First-principles data

Task: estimate the r2SCAN result for a CdSe(111) slab in F-43m (stepped cleavage, slab 21.2 Å thick, in-plane lattice vectors of 8.67 and 8.67 Å at 60° to each other) (remark: may depend on the slab's thickness; may be a surface state).
Answer: ionization potential, lower of its 2 distinct values 5.38 eV and ionization potential, higher of its 2 distinct values 5.54 eV